First-principles data

Calculations on the transition state of the gas-phase protolysis ScCp3 + HCOOH → Sc(HCOO)Cp2 + CpH (singlet pathway) with ωB97X-D3(BJ) yield an interatomic distance R(Sc-C) of the cleaving bond of 2.68 Å, a MBO of the breaking Sc–C bond of 0.64, an interatomic distance R(H-O) of the cleaving bond of 1.18 Å, a MBO of the breaking H–O bond of 0.49, an incipient Sc–O bond distance of 2.15 Å and a Sc–O Mayer bond order (forming bond) of 0.42.
With PBE0-D3(BJ), we obtain for gaseous Sc(nPr)Cl2 an interatomic distance between the central scandium atom and the carbon atom of the ligand of 2.124 Å, an interatomic distance between the central scandium atom and the chlorine atom of the ligand of 2.308 Å, an IAO atomic charge at the Sc center of 1.27 e and a Q$_{Bader}$ of the central Sc of 1.92 e.